DFT results

We ran DFT-PBE on the (1 1 0) facet of tetragonal WGeSi (I4mm, #107) (11.6 Å slab) and found that its γ_surf is 1.9 J/m2.

When a sheet of MoSeTe (R3m) (4 layers) is calculated with SevenNet-0+D3(BJ) (machine-learned potential), the cleaving energy is 0.6 J/m2.